Q: What does r2SCAN+rVV10 with HSE06 band edges give for Pb on Al's site in Al2SbAs in P-4m2 (an ordered alloy) (remark: this method missed its lab check)?
A: The most positive stable charge is 1 e and the lowest value of q among the stable charge states is 0.00 e.

Task: estimate the r2SCAN with HSE06 band edges result for a Li dopant on a Ba site (Li_Ba) in rhombohedral BaO₃Ti in R3m (remark: a further charge may be stable; this method missed its lab check).
Answer: most positive stable charge 3 e and lowest value of q among the stable charge states -1 e

Q: What does HSE06 give for a Zr dopant on a Mg site (Zr_Mg) in Al₂MgO₄ spinel in Fd3̄m (remark: a further charge may be stable)?
A: The most positive stable charge is 2 e and the lowest value of q among the stable charge states is 0.00 e.

Task: estimate the dielectric-dependent range-separated hybrid r2SCAN result for vanadium on Zr's site in free-standing monolayer ZrNCl (β).
Answer: stable charge state, max. 1 e and smallest stable q (signed) -1 e